Crystal; Symmetry; Case; Functional; Remark; Result; expt.
TaMoC₂; P4/mmm; -; PET-MAD-S 1.6 (machine-learned potential); -; formation energy -0.31 eV per atom; -
ScAlO₃ (scandium orthoaluminate); R32; -; DFT-PBE; doubtful; hole mass (harmonic mean over directions) 1.826 m_e; -
MgZnSnGeO₆; R3; -; DFT (LDA); doubtful: it includes the strain energy of another functional's geometry; formation energy -2.05 eV per atom; -
PaN; P63/mmc; -; MACE-MPA-0 (machine-learned potential); -; elastic Debye temperature 260.4 K; -
Cu₂FeSnSe₄ (copper iron tin selenide); I4̄2m; -; HSE03; -; magnetic moment 0.00 μB per atom; -
CsCl-type AgCd; -; -; DFT-r2SCAN; -; "lattice constant a 3.348 Å; density 9.751 g/cm³; mean distance to the nearest neighbour 2.899 Å"; a = 3.332 Å (cP2, 293 K)
Nb4CrC2N3; P-6m2; -; PET-OMat-S (machine-learned potential); without LO-TO splitting; highest zone-center phonon 676 cm⁻¹; -
Rb2CaZnF6; P4/mmm; -; PET-MAD-S 1.6 (machine-learned potential); -; bulk modulus 63 GPa; -
SiTeH2; P4/mmm; -; PET-OMAD-S (machine-learned potential); -; volume 15.5 Å³ per atom; -
AlGaS₃; R32; -; MACE-MPA-0 (machine-learned potential); without LO-TO splitting; highest zone-center phonon 350 cm⁻¹; -
rutile titania; P4₂/mnm; at 4.5 GPa; MS2; doubtful: it includes the strain energy of another functional's geometry; enthalpy relative to the Fd-3m structure -514.8 meV/atom; -
TiTa5C6; P-3m1; -; DFT-PBEsol; -; theoretical band gap 0.00 eV; -
ordered Ga₀.₂₅Sc₀.₇₅N; Pmm2; at 2 GPa; DFT-PBE; -; "lattice constant a 3.610 Å; lattice constant b 4.502 Å; lattice constant c 6.351 Å; density 4.192 g/cm³; mean distance to the nearest neighbour 2.073 Å; shortest distance from Sc to its first shell of neighbours 2.065 Å"; -
ScCu₂InO₄; P3̄m1; +2% biaxial strain in the (0001) plane, other dimensions held; MACE-MPA-0 (machine-learned potential); without LO-TO splitting; highest zone-center phonon 654 cm⁻¹; -
Pb2HfZrO6; I4mm; +1% biaxial strain in the (110) plane; DFT-PBEsol; -; volume 14.4 Å³ per atom; -
Pb2ZrNbO6; Fm-3m; +2.25% shear strain between [110] and [001]; DFT-PBEsol; -; density of states within about 0.2 eV of the Fermi level 0.368 states/eV per atom; -